DFT results

Q: What does DFT-r2SCAN give for Bi substituting for Al in beta1-Cu3Al in Fm-3m (6.25% Bi)?
A: The cell length a is 5.818 angstrom, the average bond length at the dopant site (8 nearest neighbors) is 2.656 angstrom and the change in cell volume per atom is 1.845 %.

Task: estimate the TPSSh result for UCs2I4Br2 in I4/mmm, No. 139.
Answer: maximum site-projected spin moment 2.110 μ_B